Calculated properties

compound  space group  case  functional  remark  static relative permittivity  experimental value
zinc-blende gallium phosphide  F-43m, cubic  -  PBEsol  -  12.7  static permittivity = 11.1 (zincblende, 300 K)
w-boron nitride  P63mc, hexagonal  (0001) biaxial strain, ε = +3%  r2SCAN  -  7.2  unstrained BN (hexagonal, P63/mmc): static permittivity = 4 (ceramic, at 1 MHz, hot-pressed)
wurtzite tin carbide  -  (0001) biaxial strain, ε = -0.75%  PBE  doubtful  13.9  -
orthorhombic GeSi3O8  Immm, orthorhombic  -  PBEsol  -  11.6  -